{"formula": "baddeleyite-type hafnium(IV) oxide", "case": "As-for-O substitution, on the O site with 3 Hf neighbours at a mean 2.08 Å, net spin 1 μB at charge +2 and 0 μB at charge +1, in a metastable form at charge +1", "xc": "DFT-r2SCAN", "remark": "it has rearranged away from the named sites; one charge is never the lowest (negative U); the host also self-traps holes; such energies were too low in their lab check", "vertical optical emission energy, defect to valence band, charge +1 before capture [eV]": 1.15, "vertical valence-band-to-defect transition energy, initial charge +2 [eV]": 2.90}
{"formula": "wurtzite GaN", "sg": "P63mc", "case": "Mn on Ga's site, net spin 4 μB at charge 0 and 5 μB at charge -1", "xc": "DFT-r2SCAN", "remark": "such energies were too low in their lab check", "vertical transition energy for radiative electron capture, initial charge state 0 [eV]": 0.32, "vertical photoionization energy for electron emission from charge state -1 [eV]": 1.51, "vertical optical emission energy, defect to valence band, charge -1 before capture [eV]": 0.85, "vertical valence-band-to-defect transition energy, initial charge 0 [eV]": 2.04}
{"formula": "β-trisilicon tetranitride", "case": "As-for-N substitution, on the N site with 3 Si neighbours at a mean 1.74 Å, net spin 1 μB at charge -1 and 0 μB at charge -2, in a metastable form at charge -1", "xc": "HISS", "remark": "one charge is never the lowest (negative U); such values missed their lab check", "vertical transition energy for radiative electron capture, initial charge state -1 [eV]": 1.30, "vertical photoionization energy for electron emission from charge state -2 [eV]": 3.35, "vertical optical emission energy, defect to valence band, charge -2 before capture [eV]": 3.28, "vertical valence-band-to-defect transition energy, initial charge -1 [eV]": 5.32}